compound; space group; case; functional; result
pyrochlore Gd2Hf2O7; -; (110) surface; DFT-r2SCAN; surface energy per unit area 1.46 J/m2
GaTeI; Pnma, #62; (010) surface; r2SCAN+D4; surface energy per unit area 0.10 J/m2
SrLu2Hf4S12; C2/m, #12; -; r2SCAN+rVV10; ΔE_f -2.02 eV/atom
PrNiGe3; I4mm, #107; (110) surface, no spin; DFT (LDA); surface energy per unit area 1.23 J/m2
LiZr3Cd3TlB4; P3m1, #156; -; DFT-r2SCAN; cell volume per atom 16.1 Å³/atom
Mg5Zn14ScO(OH)20F19; P1, #1; (001) surface; DFT-r2SCAN; surface energy per unit area 0.69 J/m2
PdIn; C2/m, #12; -; DFT-r2SCAN; cell volume per atom 18.7 Å³/atom
Sr8CuNiFe2Ge4O24; P4mm, #99; -; DFT-r2SCAN; "crystallographic density D_x 6.05 g/cm³; energy above the convex hull of competing phases 81 meV per atom; atomisation energy per atom 5.10 eV/atom; density of states at the Fermi level 0.20 per eV per atom"
Ba2CuWO6; I4/mmm, #139; -; r2SCAN+U; "maximum atomic magnetic moment μ_max 0.73 μB; μ_0M 0.00 T; energy gain of the FM state over the most stable alternative spin configuration -21 meV per magnetic atom"
Ag4Zn4Sn3O12; R3m; -; DFT-r2SCAN; B_0 124 GPa
Li2Cu2SiTe4; Pnma, #62; -; DFT-HSE06; calculated energy band gap 1.28 eV
GeO(OH)2; P2_1, #4; -; r2SCAN+rVV10; ΔE_f -1.44 eV/atom